trigonal Sc2O2S in No. 164 by N12 → static dielectric constant 20.2